Calculated properties

Formula  Space group  Method  Result
Ca2In2I5Cl  No. 38  r2SCAN  mean distance from I to its 2 nearest neighbours 3.146 Å
Fr2Na3ICl4  No. 8  PBEsol  mean distance from I to its 2 nearest neighbours 2.974 Å; mean distance from Cl to its 2 nearest neighbours 2.830 Å
Sc4O4IBr3  No. 8  r2SCAN+D3(BJ)  mean distance from I to its 2 nearest neighbours 2.878 Å; mean distance from Br to its 2 nearest neighbours 2.936 Å
RbCdIrI4Cl2  No. 5  HSE06  mean distance from I to its 2 nearest neighbours 2.813 Å
ordered CdI0.5Cl2.5  No. 5  PBEsol  mean distance from I to its 2 nearest neighbours 2.565 Å; mean distance from Cl to its 2 nearest neighbours 2.489 Å
In2IClBr4  No. 1  HSE06+D3  mean distance from I to its 2 nearest neighbours 2.860 Å
ScOI (scandium oxyiodide)  No. 12  r2SCAN+D3(BJ)  mean distance from I to its 2 nearest neighbours 3.063 Å
Sc2Br4ICl  No. 8  HSE06+D3  mean distance from I to its 2 nearest neighbours 2.867 Å; mean distance from Cl to its 2 nearest neighbours 2.503 Å